Calculated properties

a near-interface Si dangling bond with three O neighbours in SiO₂/Si(001) (model 2) (2.6 Å into the amorphous SiO2 from interface 1, total charge 0, reaction: Si• + H2O → Si-OH + H) was studied in r2SCAN+rVV10 (remark: one path at one site in one model; the bonds that change differ from those named; not checked against measurements), where its apparent activation energy relative to the separated neutral dangling bond and gas-phase H₂O equals -0.05 eV.
The band of the bend of OH bonded to Si (mixed with the motion of the slab's own bonds; the 2nd highest in wavenumber of 3 such; one mode per cell) at the reacting site after the step O-H* + O-MoCl4* → (O)2MoCl3* + HCl (earlier: MoCl5 binds at O-H and loses Cl as HCl) on a-SiO₂ (4.1 OH/nm²) (1.5 nm² surface cell) was studied in r2SCAN+rVV10 (remark: such values missed their lab check in r2SCAN+rVV10; one small patch, and a learned potential made the glass; the product may have lower forms), where its harmonic vibrational wavenumber ν̃ equals 867 1/cm.
Within r2SCAN+rVV10, the reaction Si-OH + CH3OH → Si-OCH3 + H2O of one molecule with one Si-OH bond in amorphous SiO₂ with one OH group per six Si atoms (Si₃₆O₇₅H₆ model) (at one 1.61 Å bond picked as typical, with the attacked Si bonded to 4 O, and the leaving O to 1 H and 1 Si at an angle of 127° to the bond, at the transition state) (remark: the glass is a bond-switching model; the highest of 2 saddles; a higher saddle may lie on the way) is found to have a net Bader charge of the silicon atom under attack of 3.26 e, a leaving O Bader charge of -1.39 e, a Bader charge q of the O from the incoming molecule of -1.33 e and a Bader charge q(H) of the transferred atom of 0.66 e.
Within CCSD(T)//ωB97X-D3(BJ), the gas-phase dissociation Sc(NHMe)3 → Sc(NHMe)2 + NHMe (remark: not checked against measurements) is found to have a D_0 of 4.09 eV.
The reaction OH(surface) + HBr(g) → Br(surface) + H2O(g) on AlN(101̄0) with 6.5 × 10¹⁴ OH cm⁻² replaced by Br, starting from one OH per top Al and one H per top N (0.93 nm² supercell) was studied in rev-vdW-DF2//r2SCAN+rVV10 (remark: not checked against measurements; the starting surface has a lower form), where its avg. reaction energy, zero to current coverage equals 0.17 eV and its ΔE_r averaged over the coverage interval starting at 4.3 nm⁻² and ending at this coverage equals 0.47 eV.
Ag_Si in 4H-SiC (4H polytype, charge -2, spin 1/2, on the hexagonal site of Si, about C1 symmetry, nucleus: Si with 4 C at 1.81 to 1.90 Å, 1.81 Å from the atom with the most spin, mean of 2 alike) was studied in PBEsol on HSE06 geometries (remark: the isotropic part lacks core polarization), where its ²⁹Si isotropic hf coupling (A_xx + A_yy + A_zz)/3 equals 11.1 MHz and its anisotropic HF interaction constant b for ²⁹Si (defined by A∥ = a + 2b) equals 0.15 MHz.
The etch step *TaF3 + *F → TaF4(g) (the Ta is an adatom, and takes F from the terrace) on Ta(110) with 3.3 F per nm² on its terrace (1.23 nm² cell) was studied in transition-state theory on RPBE//r2SCAN+rVV10 (remark: not checked against measurements; a lower path may exist; its electronic state is in doubt; the products lie above the transition state), where its log₁₀ k at 25 °C (k in s⁻¹, from the initial state) equals 3.2, its log₁₀ k at 250 °C (k in s⁻¹, from the initial state) equals 7.6 and its log₁₀ k at 600 °C (k in s⁻¹, from the initial state) equals 9.9.
Within PBEsol on HSE06 geometries, Os_Ge in rutile GeO₂ [P4₂/mnm, no. 136] (charge +1, spin 3/2, about D2h symmetry, nucleus: Ge with 6 O at 1.84 to 1.91 Å, 2.94 Å from the atom with the most spin, mean of 2 alike) (remark: the ground state is unsure; not a gapped ground state in this method) is found to have a ⁷³Ge quadrupolar coupling constant of 13.0 MHz and a net spin within the atom's Voronoi cell of 0.018 electrons.
An O atom (bonded to Ru, and to Ta of the surface; one of 4 alike) of intact adsorbed RuO4 on bare cubic TaN(100), distorted (coverage 0.65 per nm²) was studied in RPBE ΔSCF on r2SCAN+rVV10 geometries (remark: not checked against measurements; the thin slab distorts; the surface is metastable, as it has a lower form; partly dissociated, with a bond stretched by over 18%; may be in another magnetic state; the slab is probably too thin, so it may be 0.4 eV off; a bond of the surface opens), where its BE(O 1s) + Φ(adsorbate-free surface) − BE(O 1s, O bonded to Ru in RuO₄ gas) equals -5.84 eV.
Within r2SCAN+rVV10, the reaction B-O + HBr → B-Br + H-O of one molecule with one B-O bond in Si₂₈B₆P₄O₇₅ model of BPSG with three B and two P for every 14 Si (for cleavage of one 1.35 Å bond chosen for its low final-state energy, with attack on B bound to 3 O and the leaving O bridging 1 B and 1 Si at 134°) (remark: not checked against measurements; the glass is a bond-switching model) is found to have an energy of the pre-reaction complex relative to the gas-phase molecule and the bare glass of 0.12 eV.
Within harmonic transition-state theory on optB88-vdW//rev-vdW-DF2, H transfer to the surface (Si₃H₈* → SiH₃SiHSiH₃* + H*) on the Si-terminated Mo₃Si(110) slab with a preadsorbed Cl layer of 8.9 atoms nm⁻² (supercell area of 1.35 nm²) (remark: the same calculation in rev-vdW-DF2 missed its lab check on clean surfaces' barriers; the saddle has no imaginary mode on a rigid slab; the layer rearranges into a higher form than its reference, and a lower one may exist; the barrier may be too low, as DFT didn't follow the whole path; the saddle is mainly another motion than the bond's breaking) is found to have a decadic logarithm of the forward rate coefficient in s⁻¹ at 200 °C of -17.9, a decadic logarithm of the forward rate coefficient in s⁻¹ at 300 °C of -13.1, a decadic logarithm of the forward rate coefficient in s⁻¹ at 400 °C of -9.7 and a log10 of the reactive sticking coefficient at 300 °C, neglecting site blocking by the layer of -25.5.
Within r2SCAN meta-GGA, La_Ca in α-CaF₂ (spin magnetic moments of 1 and 0 μB in charge states 0 and -1, respectively, metastable in charge state 0) is found to have a configuration coordinate displacement ΔQ for the 0/-1 transition of 2.08 amu^½ Å and a maximum displacement of any atom between the q = 0 and q = -1 geometries of 0.19 angstrom.
Within DD-r2SCAN, the (F_O–Zn_Al) defect complex in α-Al₂O₃ (minimum-energy configuration at every charge state) (remark: the supercell may bias an open shell's anisotropy; not checked against measurements) is found to have a formation energy shift per percent of tensile biaxial (001) strain, q = +1, at E_F = E_V of -127 meV/%, a rate of change of the formation energy with uniaxial-stress tensile strain along [100], q = +1, Fermi energy at the valence band edge, lowest value over orientations of -71 meV/% and a max. dE_f/dε over orientations (uniaxial stress ∥ [100], tensile ε > 0, q = +1, E_F = E_VBM) of -14 meV/%.
Within r2SCAN meta-GGA, the (Ti_Si–V_N) defect complex in β-Si₃N₄ (nitrogen site having 3 silicon neighbours, mean distance 1.74 Å, excess of spin-up over spin-down worth 1 μB at charge -2 and 2 μB at charge -3) (remark: the spin is unsure; such values missed their lab check) is found to have an E(q = -2, R_eq of q = -3) − E(q = -2, R_eq of q = -2) of 0.69 eV, a Huang–Rhys factor S for relaxation in charge state -2 from the geometry of charge state -3 of 12, an effective vibrational energy ħΩ of the charge -2 state along the -2/-3 configuration coordinate of 49 meV, an E(q = -3, R_eq of q = -2) − E(q = -3, R_eq of q = -3) of 0.63 eV, a Huang–Rhys factor S for relaxation in charge state -3 from the geometry of charge state -2 of 11 and an effective vibrational energy ħΩ of the charge -3 state along the -2/-3 configuration coordinate of 47 meV.
Within rev-vdW-DF2, the reaction MeCpH* → (MeCp)* + H* on Si-terminated HfSi(210) (axes b < c < a) (MeCpH: 1-methylcyclopentadiene) (remark: not checked against measurements) is found to have a reaction energy with each species adsorbed separately of -0.62 eV.
Within ωB97X-V, the initial complex formed between Ni(CO)₃ and PH₃ in the gas phase before the oxidative-addition step that yields NiH(PH₂)(CO)₃ (singlet state) is found to have a sum of Hirshfeld charges on the atoms of the first reactant of -0.16 e.
An O atom (bonded to 3 Ga at 1.93 to 2.04 Å; 3.7 Å from the defect's centre; 4.0 Å into the amorphous InGa3Zn2O8 from the other interface) at an O vacancy with added 2 H (charge +4; 6.2 Å into the amorphous InGa3Zn2O8 from the interface) in a stack of amorphous HfO₂ on an amorphous InGa₃Zn₂O₈ substrate was studied in HSE06 hybrid DFT (remark: one small model of the interface; includes a wider rearrangement of the stack; atoms move off their sites; the passivant doesn't stay bonded at the defect), where its ground-state intrinsic atomic orbital (IAO) charge on the oxygen atom equals -0.79 e.
An O atom (neighbours Zn at 1.90 Å (which has 3 O), Zn at 1.91 Å (3 O), Zn at 1.98 Å (5 O), In at 2.23 Å (5 O); 3.08 Å from the defect) at an O vacancy (charge +2; the missing O was bonded to 4 Zn; nearest metals Zn at 2.5 Å, Zn at 2.6 Å, Zn at 2.6 Å, Zn at 2.9 Å and Zn at 3.0 Å) in In-Ga-Zn oxide (amorphous, 5:1:6 metal atomic ratio) was studied in r2SCAN with a full core hole (remark: such values missed their lab check; a learned potential made the glass), where its shift in the O K-edge absorption threshold with respect to the same atom without the defect equals 0.11 eV and its centre-of-gravity shift of the O K-edge absorption spectrum with respect to the same atom in the defect-free cell equals 0.13 eV.
An unsupported (0001) film with a thickness of 0.52 nm, made of Pd₂Al₃ [P3̄m1, no. 164] (5-atomic-layer slab, both surfaces Al-terminated, unrelaxed spacing of 1.02 Å to the subsurface Pd layer, T = 300 K, transport along [11̄00]) was studied in PBEsol on rescaled r2SCAN geometries (remark: not checked against measurements), where its G_ball/W (ΔE_F = -0.2 eV) equals 5.66 G₀/nm, its G_ball/W (ΔE_F = -0.1 eV) equals 5.31 G₀/nm, its G_ball/W (ΔE_F = +0.1 eV) equals 4.04 G₀/nm and its G_ball/W (ΔE_F = +0.2 eV) equals 3.61 G₀/nm.
HfO₂ (Pca2₁) doped with Sn at 6.25% of the cation sublattice (uniform cation-plane-crossing switching path through Pbcm (oxygen crosses), (001) film, ε_biax = -2%, one quasirandom Hf₃₀Sn₂O₆₄ cell) was studied in r2SCAN meta-GGA (remark: not checked against measurements), where its polarization switching barrier equals 156.0 meV per formula unit, its energy difference between the reversed and initial states at fixed dopant positions equals 0.2 meV per formula unit and its ferroelectric polarization P_s along c, half of the total reversal 2P_s equals 68.9 μC/cm2.
oxygen vacancy near the interface of silicon (001) with HfSiO₄ (2.7 Å into the amorphous HfSiO4 from interface 1, the upper (001) face of Si against HfSiO4, total charge 0, reaction: the O vacancy + H2 → 2 H on its cations) was studied in r2SCAN + transition-state theory with a kT/h prefactor (remark: one path at one site in one model; not checked against measurements), where its log10 of the forward rate constant (s⁻¹) from the ZPE-corrected barrier at 125 °C equals 5.5 and its log10 of the forward rate constant (s⁻¹) from the ZPE-corrected barrier at 400 °C equals 8.8.
Within a mean-field microkinetic model on RPBE//rev-vdW-DF2 (worse than guessing on published processes), thermal atomic layer deposition of molybdenum on the Mo(111) surface using CpMo(CO)2(η³-C3H5) followed by O₃ and then H₂ (doses: 10 Pa for 2 s then 100 Pa for 10 s then 100 Pa for 10 s, with 5 s purges) (remark: this model missed its lab check; the precursor already loosens a ligand as it lands; the model has no sink for the precursor's carbon, so any that stays limits growth; saturation is unsure, as dense layers rebuild the surface; near this end, the outcome rests on a by-product's vapour pressure, which is very unsure) is found to have a lower bound of the atomic layer deposition temperature window, scanned over 50–400 °C of 300 °C.
the gas-phase oxidative addition of SiHCl₃ to PtCl₂(CO)₂ to form PtH(SiCl₃)Cl₂(CO)₂ was studied in PW6B95-D3(BJ)//ωB97X-D3(BJ) (remark: the same calculation in ωB97M-V missed its lab check on transition metals' reaction enthalpies), where its reaction enthalpy ΔH_r (298 K) equals 41.7 kJ mol⁻¹.
Within r2SCAN+rVV10, MoO₂Cl₂/GaN(0001), H on 3/4 of the outermost Ga atoms (coverage 0.95 per nm², reacted: MoO2HCl2 (with H from the surface, on Ga and H)) (remark: not checked against measurements; the slab has an unscreened polarization field; other products may be lower) is found to have an energy change on reactive adsorption of the gas-phase molecule (negative if exothermic) of -2.07 eV.